| compound | system | theory | shortest nonbonded distance from adsorbate C to surface Ga [Å] | largest change in Pt-C bond length on adsorption [Å] |
|---|---|---|---|---|
| Pt(MeCp)Me3 adsorbed on hydroxylated β-Ga2O3(010), with 5.8 terminal OH and 5.8 bridging OH per nm² | coverage 0.73 per nm², intact | r2SCAN+rVV10 | 2.99 | 0.016 |